Computed values

compound & space group & case & method & remark & result \\
\hline
Pt2Si (diplatinum silicide) & I4/mmm, no. 139 & unsupported 0.33-nm-thick nanosheet with (101) faces, made, atomic layers: 3, termination: Pt on Si (both faces), unrelaxed first interlayer spacing: 0.82 Å, temperature: 300 K, current direction: [010] & PBEsol on rescaled r2SCAN geometries & not checked against measurements & G_ball/W (ΔEF = -0.2 eV) 4.64 G₀/nm; G_ball/W (ΔEF = -0.1 eV) 4.58 G₀/nm; G_ball/W (ΔEF = +0.1 eV) 3.04 G₀/nm; G_ball/W (ΔEF = +0.2 eV) 2.36 G₀/nm \\
PtAl2 (platinum dialuminide) & Fm-3m, no. 225 & unsupported 0.63-nm-thick nanosheet with (110) faces, made, number of atomic layers: 3, T: 300 K, transport axis: [001] & PBEsol on rescaled r2SCAN geometries & not checked against measurements & G_ball/W (ΔEF = -0.2 eV) 5.50 G₀/nm; G_ball/W (ΔEF = -0.1 eV) 6.64 G₀/nm; G_ball/W (ΔEF = +0.1 eV) 6.55 G₀/nm; G_ball/W (ΔEF = +0.2 eV) 5.62 G₀/nm \\
NbP (niobium phosphide) & I4_1md, no. 109 & unsupported 0.66-nm-thick nanosheet with (112) faces, made, thickness: 6 atomic layers, non-equivalent faces, top termination: Nb, top-side adsorbate: O (ordered, 3.4 atoms/nm²), T = 300 K, J ∥ [1-10] & PBEsol on rescaled r2SCAN geometries & not checked against measurements & G_ball/W 2.01 G₀/nm; Sharvin conductance per unit cross section GSh/A 0.239 ×10¹⁵ S/m²; ballistic conductance per unit area normalised by its bulk value 3.32; electrical conductivity normalized to the bulk value for the same constant relaxation time 1.17 \\
CuAl2 (copper dialuminide) & I4/mcm, no. 140 & unsupported 1.12-nm-thick nanosheet with (101) faces, made, conduction along [1-1-1] at 300 K, slab of 18 atomic layers cleaved to leave Al 0.34 Å above the underlying Cu plane on each face, ordered array of 4.3 H adatoms per nm² on the upper face & RPBE on rescaled r2SCAN geometries & not checked against measurements & G_ball/W 7.20 G₀/nm; Sharvin conductance per unit cross section GSh/A 0.487 ×10¹⁵ S/m²; ballistic conductance per unit area normalised by its bulk value 0.501; electrical conductivity normalized to the bulk value for the same constant relaxation time 0.298 \\
Co (cobalt) & P6_3/mmc, no. 194 & unsupported 0.79-nm-thick nanosheet with (0001) faces, made, thickness: 4 atomic layers, top-side adsorbate: ordered O at 9.6 atoms/nm², temperature: 300 K, transport direction: [1-100] & GGA-PBEsol & not checked against measurements & G_ball/W 10.7 G₀/nm; Sharvin conductance per unit cross section GSh/A 1.04 ×10¹⁵ S/m²; ballistic conductance per unit area normalised by its bulk value 0.960; electrical conductivity normalized to the bulk value for the same constant relaxation time 0.621; majority-spin fraction of the ballistic conductance 38 % \\
Os2Al3 intermetallic & I4/mmm, no. 139 & unsupported 1.32-nm-thick nanosheet with (110) faces, made, number of atomic layers: 6, T: 300 K, transport axis: [1-1-1] & PBEsol on rescaled r2SCAN geometries & not checked against measurements & G_ball/W 7.61 G₀/nm; Sharvin conductance per unit cross section GSh/A 0.448 ×10¹⁵ S/m²; ballistic conductance per unit area normalised by its bulk value 1.44; electrical conductivity normalized to the bulk value for the same constant relaxation time 1.06 \\